Calculated properties

formula; space group; system; method; remark; result
hexagonal ZrRuP; -; +1% biaxial strain in the (11-20) plane; DFT-PBEsol; -; "energy relative to the unstrained cell 3.522 meV/atom; mean in-plane stress, positive in tension 3.749 GPa"
Ru6Cu2IrCo6; Cm; +1.6% uniaxial strain along [001], other dimensions held; PET-OMat-S (machine-learned potential); not the ground state; "energy relative to the unstrained cell 3.593 meV/atom; uniaxial stress, positive in tension 5.625 GPa"
BiTlF6; Fm-3m; +2.4% uniaxial strain along [001]; PET-OMat-S (machine-learned potential); -; "energy relative to the unstrained cell 5.976 meV/atom; uniaxial stress, positive in tension 3.461 GPa"
Mn₂Co₃Si; Cmmm; +3% biaxial strain in the (001) plane, other dimensions held; SevenNet-0 (machine-learned potential); -; "energy relative to the unstrained cell 23.05 meV/atom; mean in-plane stress, positive in tension 10.77 GPa"
HfCuIn; P-62m; +0.5% biaxial strain in the (0001) plane; PET-OMat-S (machine-learned potential); -; "energy relative to the unstrained cell 0.527 meV/atom; mean in-plane stress, positive in tension 0.891 GPa"
CoPtCu₅; R3m; -2.4% biaxial strain in the (0001) plane; SevenNet-l3i5 (machine-learned potential); -; "energy relative to the unstrained cell 15.88 meV/atom; mean in-plane stress, positive in tension -8.829 GPa"
PdSiTe; Pca21; +3% biaxial strain in the (100) plane, other dimensions held; SevenNet-l3i5 (machine-learned potential); -; "energy relative to the unstrained cell 20.76 meV/atom; mean in-plane stress, positive in tension 4.760 GPa"
CdZn₂SeTe₂; P3m1; +1.5% uniaxial strain along [11-20], other dimensions held; Stillinger-Weber (force field); -; "energy relative to the unstrained cell 1.604 meV/atom; uniaxial stress, positive in tension 1.225 GPa"
Mn₃GaVSe₈; R3m; -1% biaxial strain in the (0001) plane; MACE-MPA-0 (machine-learned potential); -; "energy relative to the unstrained cell 1.226 meV/atom; mean in-plane stress, positive in tension -0.935 GPa"
TiNbCu₄Al₂; P4/mmm; +1% biaxial strain in the (001) plane; DFT-PBEsol; doubtful; energy relative to the unstrained cell 0.870 meV/atom
RbCeS₂; R3̄m; +6.75% shear strain between [11-20] and [0001]; PET-OMat-S (machine-learned potential); -; "energy relative to the unstrained cell 8.360 meV/atom; shear stress 1.354 GPa"
C₁₄H₁₄N₄O₆; P1̄; +2.4% uniaxial strain along [010], other dimensions held; rVV10; -; "energy relative to the unstrained cell 1.008 meV/atom; uniaxial stress, positive in tension 1.486 GPa"
AlHf₂NbO₈; I4̄m2; -0.8% biaxial strain in the (001) plane; SevenNet-l3i5 (machine-learned potential); -; "energy relative to the unstrained cell 1.708 meV/atom; mean in-plane stress, positive in tension -2.795 GPa"
Co3Sn2S2; R-3m; -0.5% biaxial strain in the (10-10) plane; PET-OMat-S (machine-learned potential); -; "energy relative to the unstrained cell 0.477 meV/atom; mean in-plane stress, positive in tension -0.982 GPa"
MgV2O2F8; C2/m; -2% biaxial strain in the (001) plane; r2SCAN+D3(BJ); -; "energy relative to the unstrained cell 3.722 meV/atom; mean in-plane stress, positive in tension -1.835 GPa"
Mg₃BN₃; P4/mmm; +1.5% uniaxial strain along [001], other dimensions held; DFT-PBEsol; -; "energy relative to the unstrained cell 1.877 meV/atom; uniaxial stress, positive in tension 3.905 GPa"
ordered PuSe₀.₂₅S₀.₇₅; Pm3̄m; +2.4% biaxial strain in the (001) plane; DFT-PBEsol; doubtful; energy relative to the unstrained cell 16.77 meV/atom
Fe2PtNi3; P4/mmm; -1.6% biaxial strain in the (001) plane; PET-OMat-S (machine-learned potential); -; "energy relative to the unstrained cell 4.597 meV/atom; mean in-plane stress, positive in tension -3.996 GPa"
TiFe₄Ir; F4̄3m; +2.4% uniaxial strain along [001], other dimensions held; DFT-PBEsol; -; "energy relative to the unstrained cell 6.403 meV/atom; uniaxial stress, positive in tension 7.359 GPa"
Li6PO5Br; F-43m; +0.5% biaxial strain in the (001) plane; DFT (r2SCAN); -; "energy relative to the unstrained cell 0.153 meV/atom; mean in-plane stress, positive in tension 0.617 GPa"
PbNiBiF; P4/nmm; +0.75% uniaxial strain along [001]; DFT-PBEsol; -; "energy relative to the unstrained cell 0.102 meV/atom; uniaxial stress, positive in tension 0.125 GPa"
Pb₄HgTe₅; I4/mmm; -1% biaxial strain in the (001) plane; GFN1-xTB (tight binding); -; "energy relative to the unstrained cell 5.297 meV/atom; mean in-plane stress, positive in tension -2.879 GPa"
ordered InAs₀.₈₇₅Sb₀.₁₂₅; R3; -1.5% uniaxial strain along [11-20]; SevenNet-0 (machine-learned potential); -; "energy relative to the unstrained cell 0.733 meV/atom; uniaxial stress, positive in tension -0.567 GPa"
Bi₂O₃; P4̄2₁c; -0.5% uniaxial strain along [110]; DFT (r2SCAN); -; "energy relative to the unstrained cell 0.162 meV/atom; uniaxial stress, positive in tension -0.355 GPa"